Computed values

| crystal | functional | VBO (film relative to the substrate) [eV] | CBO (film relative to the substrate) [eV] |
|---|---|---|---|
| film of cubic LiCl(100) on cubic ZnS(100) | r2SCAN+rVV10 with HSE06 band edges | -2.72 | 1.77 |